formula, space group, functional, Cr 3d PDOS at E_F (states/eV/Cr atom), Ru 4d PDOS at E_F (states/eV/Ru atom)
intermetallic Cr2Ru5, C2/c, r2SCAN, 1.00, 0.78